TiMg$_2$GeO$_6$ (#146) by rigid-ion Morse (force field) → v$_t$ (polycrystal) 4.437 km/s, Debye temperature from elastic constants 678.7 K
GeSnO$_4$(010) slab (#65), t$_{film}$ = 6.6 Å by PBE → surface formation energy 0.81 J m⁻²
CSi2N4 (P21/m), (010) surface, 5.5 Å film by r2SCAN → theoretical smallest direct gap 2.939 eV
SnCu$_2$Ag(001) slab (#63), t$_{film}$ = 6.6 Å by LDA → work function 4.89 eV
SnS$_2$ (#227), aluminum incorporated on the tin sublattice, 12.5% Al substitution by PBEsol0 → theoretical largest gap near E$_F$ 1.622 eV, theoretical HOMO-LUMO gap 0.000 eV [lab value: undoped SnS2 (phase not stated): band gap 2.18 eV (bulk)]
Al$_2$AsSb (#160), neutral antimony vacancy, supercell of 28 atoms by PBEsol (remark: doubtful: the moment doesn't fit the electron count, so bands are partly filled on this k-mesh) → total spin magnetic moment of the cell 0.852 μ_B, maximum atom-resolved spin moment 0.055 μ_B
Cd$_2$ZnSe$_2$Te(11$\bar{2}$0) slab (#156), t$_{film}$ = 4.4 Å by HSE06@PBE → ionization energy 6.17 eV
Rb$_3$CsH$_4$ (#221) by r2SCAN → m$_h$* (harmonic average over directions) 0.863 m₀, G$_H$ 7.98 GPa, Hill Young's modulus E$_H$ 19.38 GPa, maximum zone-centre vibrational frequency of the computational cell 604.6 cm-1, formation energy referenced to the Fm$\bar{3}$m phases of RbH and CsH 10.52 meV per atom, polycrystalline Poisson's ratio ν (Hill average) 0.215
hafnon (HfSiO$_4$), bismuth incorporated on the hafnium sublattice, substitution level 1/6 by PET-MAD-S 1.6 (machine-learned potential) → substitution energy 9.39 eV
ecandrewsite (TiZnO$_3$), neutral oxygen interstitial, 40-atom supercell, referenced to the pure elements by PBE (remark: doubtful: it includes the strain energy of another functional's geometry) → defect formation enthalpy ΔH$_f$ 2.15 eV
LaH$_2$F (#191) by PBEsol → unit-cell parameter a 4.138 Å, c-axis lattice parameter 4.610 Å
InSb (#156), phosphorus incorporated on the antimony sublattice, substitution level 1/18 by PBEsol → theoretical HOMO-LUMO gap 0.000 eV
TiB(001) slab (#62), t$_{film}$ = 9.1 Å by r2SCAN → N(E) within ~0.2 eV of E$_F$ 0.619 states/eV per atom
NaGeSiN$_3$ (#8) by PET-OMAD-S (machine-learned potential) → E$_{form}$ -0.75 eV atom⁻¹
Al$_2$SeS (#187), phosphorus incorporated on the sulfur sublattice, substitution level 1/8 by r²SCAN+D3(BJ) → maximum atom-resolved spin moment 0.193 μ_B
FeSc$_3$Y$_3$Sb$_2$ (#38) by r2SCAN → theoretical E$_{gap}$ 0.00 eV
GaIn$_3$SeS$_3$ (#6) by PBE+D3(BJ) (remark: doubtful) → mean clamped-ion dielectric constant 7.439
AlInO$_3$ (#155) by PBE → unit-cell parameter a 5.240 Å, c-axis lattice parameter 13.76 Å, ρ$_{calc}$ 5.777 g cm⁻³, mean NN distance 1.991 Å, average distance between In and its 6 nearest neighbours 2.205 Å
MnNbAs2 (P-3m1), (10-10) surface, 12.4 Å film by PET-OMat-S (machine-learned potential) → surface formation energy 0.95 J m⁻²
GaAs(110) slab, t$_{film}$ = 14.1 Å by PW91 → theoretical E$_{gap}$ 0.87 eV [lab value: bulk GaAs (zincblende, F-43m): band gap 1.43 eV]
Li$_6$Cl$_4$IBr (#65) by PBEsol → E$_{form}$ -1.73 eV atom⁻¹
PtPdTe$_2$(11$\bar{2}$0) slab (#164), t$_{film}$ = 8.4 Å by PBE → work function 4.65 eV
Ni$_3$Co$_3$PdFe$_2$ (#157) by LDA (remark: doubtful: it includes the strain energy of another functional's geometry) → E$_{form}$ 0.07 eV atom⁻¹
MoTe$_2$, 2D sheet by r2SCAN → N(E) within ~0.4 eV of E$_F$ 0.244 states/eV per atom
W$_2$MoS$_6$ (#8), 2D sheet, 2-layer slab by HSE06@PBE → theoretical E$_{gap}$ 1.79 eV
NbTaK$_3$SbO$_9$ (#38) by MACE-MPA-0 (machine-learned potential) → maximum zone-centre vibrational frequency of the computational cell 821.1 cm-1
Ag2InGaO4 (P2/m) by PBE0@PBE → theoretical largest gap near E$_F$ 2.295 eV, theoretical HOMO-LUMO gap 2.295 eV
TiSi, (010) film, about 8 Å thick, with Hf for the outermost Ti by PBEsol → N(E) within ~0.2 eV of E$_F$ 0.688 states/eV per atom
TiAl3-type Ga$_3$Ta(100) slab, t$_{film}$ = 9.5 Å by r2SCAN (remark: doubtful: it includes the strain energy of another functional's geometry) → surface formation energy 1.62 J m⁻²
TlNi$_2$S$_2$ (#139) by r2SCAN → N(E) within ~0.2 eV of E$_F$ 0.865 states/eV per atom
CuAuLi$_4$Sb$_2$(11$\bar{2}$0) slab (#160), t$_{film}$ = 4.5 Å by PBEsol → ionization energy 3.09 eV
Nb2W2S5Se3 (P3m1) by r²SCAN+D3(BJ) → N(E) within ~0.4 eV of E$_F$ 0.351 states/eV per atom